Computed values

compound, space group, system, theory, remark, result, measured
In3Ga2As2Sb3, C2, constrained to the In3Ga2P2Sb3 lattice, HSE, -, theoretical band-gap energy 0.75 eV, -
FeCd2Al3Ga3, P-62m, -, GGA-PBEsol, -, net magnetization 0.05 Bohr magnetons per atom, -
CdNbPt2, P4/mmm, constrained to the MgNbPt2 lattice, TPSS, -, electronic DOS in a window of about ±0.2 eV centered on the Fermi energy 0.434 states/eV per atom, -
HfTi4N5, I4/mmm, -, SevenNet-0 (machine-learned potential), -, bulk modulus 297 GPa, -
tetragonal perovskite BaTiO3, -, "[100], [001] shear strain component = +5.4%", HSE, -, theoretical band-gap energy 3.61 eV, "unstrained BaTiO3 (perovskite, P4mm): band gap 3.3 eV (approximate)"
C6H3Cl3, C2/c, -1.6% isotropic strain within the (001) plane, GW (G₀W₀@r2SCAN), -, theoretical band-gap energy 6.33 eV, -
ScRhCoGe, F-43m, at 15 GPa, GGA-PBEsol, -, electronic DOS in a window of about ±0.2 eV centered on the Fermi energy 0.507 states/eV per atom; ⟨v_F⟩ 3.386 10⁵ m/s; degree of spin polarisation around E_F 35.32 %; largest on-site spin moment 0.716 Bohr magnetons, -
Nb2MnPt9, P4/mmm, -, GGA-PBEsol, -, heat of formation -0.55 eV/atom, -
Bi2Se3, P-3m1, -, rev-vdW-DF2, -, single-crystal elastic constant C13 17.69 GPa; single-crystal elastic constant C33 36.71 GPa; single-crystal elastic constant C44 8.54 GPa; ν_H 0.302, -
Ta3Nb3In2, I4mm, -, SOGGA, -, heat of formation -0.03 eV/atom, -
CoPtO4, I41md, spins ferromagnetic, GGA-PBEsol, doubtful, heat of formation -0.80 eV/atom, -
Nd2Zr2O7, C2/m, on the lattice of Gd2Zr2O7, GGA-PBEsol, -, net magnetization 0.55 Bohr magnetons per atom, -
Ag5Si, Amm2, +1% uniaxial strain along [100], r²SCAN, -, unit-cell edge length a 4.731 Å; b lattice parameter 2.856 Å; length of lattice vector c 15.07 Å; density 9.256 g cm⁻³; mean nearest-neighbour (NN) spacing 2.850 Å; minimum distance from Si to its nearest neighbors 2.848 Å, -
USb2, P4/nmm, "ε_[100] = +1.5%, uniaxial", SevenNet-0 (machine-learned potential), -, "energy relative to the unstrained structure 0.427 meV per atom; uniaxial stress (+ tensile, − compressive) 0.340 GPa", -
Au5AgSb, P4/mmm, -, vdW-DF, -, frequency of the lowest Γ-point optical mode (negative values denote imaginary frequencies) 45.09 cm^-1, -
TiAlN2, P3m1, -, r2SCAN+rVV10, -, electronic DOS in a window of about ±0.4 eV centered on the Fermi energy 0.433 states/eV per atom, -
Co2Pt, P-3m1, -, r2SCAN-L, -, average volume per atom 12.7 Å³ per atom, -
Mo3Co3Ni2, Pmm2, constrained to the Mo3Co3Pt2 lattice, r²SCAN, -, theoretical band-gap energy 0.00 eV, -
Ba2MnSe4, Fmmm, -, HSE, not the ground state, theoretical band-gap energy 0.00 eV, -
La2Sn2O7 pyrochlore, -, -, HSE, -, theoretical lowest direct bandgap 4.484 eV, band gap 4.3 eV (pyrochlore)
TiScBr6, R-3, -, MVS, -, electronic DOS in a window of about ±0.2 eV centered on the Fermi energy 0.624 states/eV per atom; degree of spin polarisation around E_F 100 %; largest on-site spin moment 0.900 Bohr magnetons, -
Cd2Zn3S3Se2, R3m, +2.4% uniaxial strain along [0001], SevenNet-l3i5 (machine-learned potential), -, average volume per atom 24.2 Å³ per atom, -
PtAuAg10, Cm, "ε_[010] = -0.8%, uniaxial", GGA-PBEsol, -, average volume per atom 16.4 Å³ per atom, -
KBrF6, R-3m, -, PET-MAD-S 1.6 (machine-learned potential), -, single-crystal elastic constant C44 7.24 GPa; ν_H 0.287; isotropic aggregate V_P 3.289 km/s; polycrystalline transverse sound velocity 1.796 km/s; Debye temperature from elastic constants 242.2 K, -
Au4Ag5, I4/mmm, -, GGA-PBEsol, -, electronic DOS in a window of about ±0.2 eV centered on the Fermi energy 0.263 states/eV per atom, -
BaHfSb2O8, C2/m, +1.5% isotropic strain within the (001) plane, DFT-LDA, -, CBM effective mass 0.45 m0, -
C10H6O6, C2/c, P = 6 GPa, r2SCAN+D3(BJ), -, volume change -18.17 %, -
TiCo7, P-6m2, -, GGA-PBEsol, doubtful; without LO-TO splitting, ω_max(Γ) 306 cm^-1, -
PbBeZn2S4, P3m1, constrained to the PbBeZn2Se4 lattice, HSE, -, CBM effective mass 1.07 m0, -
Tl2MnF6, P-3m1, -, TM, -, largest on-site spin moment 2.703 Bohr magnetons, -
C8H20Cu2I2N4S4, P-1, -, rVV10, doubtful, CBM effective mass 7.04 m0, -
Sc2SbSe, R-3m, -, DFT-LDA, -, bulk modulus 85 GPa, -